crystal & space group & system & functional & result \\
\hline
rhombohedral Pb$_{4}$Sn$_{4}$Se$_{2}$SbTe$_{5}$ & R3m & mid pair & CHGNet 0.3.0 (machine-learned potential) & pair interaction energy E$_{int}$ (negative values indicate attraction) 0.037 eV \\
trigonal VMo$_{3}$Ga$_{2}$C$_{2}$ & P3m1 & - & HSEsol & density of states N(E) averaged over approximately E$_{F}$ ± 0.4 eV 0.457 states/eV per atom \\